## magnesium mercury sulfide MgHg₃S₄ (space group P-43m, cubic)
r2SCAN with spin-orbit coupling results
r²SCAN linear spin-splitting constant α_CBM: 0.00 eV Å
Rashba-like share of the spin pattern at the bottom of the conduction band (r2SCAN meta-GGA): 0.00 %
valley splitting at the valence band maximum (r2SCAN): 0.000 meV

## Ti₂Y₂O₅S₂ (space group I4/mmm, tetragonal)
r2SCAN with spin-orbit coupling results
r²SCAN linear spin-splitting constant α_CBM: 0.00 eV Å
Rashba-like share of the spin pattern at the bottom of the conduction band (r2SCAN meta-GGA): 0.00 %
valley splitting at the valence band maximum (r2SCAN): 0.000 meV

## Mg2CdSe3 (space group Cc)
r2SCAN with spin-orbit coupling results
r²SCAN linear spin-splitting constant α_CBM: 0.01 eV Å
Rashba-like share of the spin pattern at the bottom of the conduction band (r2SCAN meta-GGA): 0.00 %
valley splitting at the valence band maximum (r2SCAN): 0.000 meV

## In₃AsP₂ (space group Cc, monoclinic)
r2SCAN with spin-orbit coupling results
r²SCAN linear spin-splitting constant α_CBM: 0.01 eV Å
Rashba-like share of the spin pattern at the bottom of the conduction band (r2SCAN meta-GGA): 0.00 %
valley splitting at the valence band maximum (r2SCAN): 0.000 meV

## magnesium beryllium telluride MgBeTe₂ (space group I-42d, tetragonal)
r2SCAN with spin-orbit coupling results
r²SCAN linear spin-splitting constant α_CBM: 0.00 eV Å
Rashba-like share of the spin pattern at the bottom of the conduction band (r2SCAN meta-GGA): 0.00 %
valley splitting at the valence band maximum (r2SCAN): 0.000 meV

## BeCdSi2As4 (space group I-4)
r2SCAN with spin-orbit coupling results
r²SCAN linear spin-splitting constant α_CBM: 0.04 eV Å
Rashba-like share of the spin pattern at the bottom of the conduction band (r2SCAN meta-GGA): 0.00 %
valley splitting at the valence band maximum (r2SCAN): 0.000 meV